a-In-Ga-O (cation ratio In:Ga = 1:1), In atom (bonded to 5 O; 3.73 Å from the defect) at an O vacancy holding one H (charge -1; as H on metal; the missing O was bonded to 2 In and 1 Ga; nearest metals Ga at 1.5 Å, In at 1.8 Å, In at 2.3 Å, Ga at 3.0 Å and Ga at 3.3 Å); LAK on r2SCAN geometries (remark: such values missed their lab check, which had only other elements; a learned potential made the glass; it may ionize in a larger cell; metals trap two of the electrons, and in HSE06 such forms are almost never as stable as charge +1); C_Q (e²qQ/h) of ¹¹⁵In 230 MHz
a-In-Zn-O (cation ratio In:Zn = 1:3), In atom (bonded to 5 O; 2.94 Å from the defect) at an O vacancy holding one H (charge -1; as H on metal; the missing O was bonded to 1 In and 3 Zn; nearest metals In at 1.5 Å, Zn at 1.8 Å, Zn at 1.9 Å, Zn at 2.2 Å and In at 3.3 Å); LAK on r2SCAN geometries (remark: such values missed their lab check, which had only other elements; a learned potential made the glass; it may ionize in a larger cell; metals trap two of the electrons, and in HSE06 such forms are almost never as stable as charge +1); C_Q (e²qQ/h) of ¹¹⁵In -217 MHz
amorphous In-Ga-Zn oxide (In:Ga:Zn = 5:1:3), In atom (bonded to 5 O; 2.44 Å from the defect) at interstitial H (charge +1; as a hydroxyl; nearest metals Zn at 2.4 Å, Ga at 2.4 Å, In at 2.4 Å, In at 2.5 Å and Zn at 2.6 Å); LAK on r2SCAN geometries (remark: such values missed their lab check, which had only other elements; a learned potential made the glass); C_Q (e²qQ/h) of ¹¹⁵In -332 MHz
a-In–Ga–Zn–O with cation ratio In:Ga:Zn = 2:1:1, In atom (bonded to 6 O; 3.50 Å from the defect) at an O vacancy with one H 2.6 Å away (charge -1; as H on metal; the missing O was bonded to 2 In and 2 Zn; the metals nearest to the vacant site are Zn at 1.6 Å, In at 1.9 Å, In at 2.1 Å, Zn at 2.5 Å and Zn at 3.5 Å); HSE06 on r2SCAN geometries (remark: such values missed their lab check, which had only other elements; a learned potential made the glass; metals trap two of the electrons, and in HSE06 such forms are almost never as stable as charge +1); C_Q (e²qQ/h) of ¹¹⁵In 178 MHz
a-In–Ga–Zn–O with cation ratio In:Ga:Zn = 5:1:6, In atom (bonded to 5 O; 3.17 Å from the defect) at interstitial H (charge -1; as a hydroxyl; nearest metals Zn at 2.2 Å, Zn at 2.4 Å, In at 2.5 Å, Zn at 2.7 Å and In at 2.7 Å); r2SCAN (remark: such values missed their lab check, which had only other elements; a learned potential made the glass; it may ionize in a larger cell; metals trap two of the electrons, and in HSE06 such forms are almost never as stable as charge +1); C_Q (e²qQ/h) of ¹¹⁵In -232 MHz; EFG asymmetry parameter η 0.81
a-In-Ga-O (cation ratio In:Ga = 3:1), In atom (bonded to 5 O and 1 H; to 6 O without the defect; 2.01 Å from the defect) at interstitial H (charge -1; as H on metal; nearest metals Ga at 1.7 Å, In at 2.0 Å, Ga at 2.6 Å, In at 3.6 Å and Ga at 3.7 Å); HSE06 on r2SCAN geometries (remark: such values missed their lab check, which had only other elements; a learned potential made the glass; usually not the lowest form at this charge); C_Q (e²qQ/h) of ¹¹⁵In -246 MHz
amorphous In-Zn oxide (In:Zn = 1:2), In atom (bonded to 4 O; to 5 O without the defect; 2.54 Å from the defect) at an O vacancy (charge +2; the missing O was bonded to 2 In and 2 Zn; nearest metals Zn at 2.2 Å, In at 2.5 Å, In at 2.6 Å, Zn at 2.7 Å and Zn at 3.1 Å); r2SCAN (remark: such values missed their lab check, which had only other elements; a learned potential made the glass); C_Q (e²qQ/h) of ¹¹⁵In 253 MHz; EFG asymmetry parameter η 0.66
a-In–Ga–Zn–O with cation ratio In:Ga:Zn = 4:1:1, In atom (bonded to 6 O; 3.92 Å from the defect) at an O vacancy holding one H (charge +1; as H on metal; the missing O was bonded to 2 In, 1 Ga and 1 Zn; nearest metals Ga at 1.9 Å, In at 2.3 Å, Zn at 2.5 Å, In at 2.7 Å and In at 3.9 Å); LAK on r2SCAN geometries (remark: such values missed their lab check, which had only other elements; a learned potential made the glass); C_Q (e²qQ/h) of ¹¹⁵In -83 MHz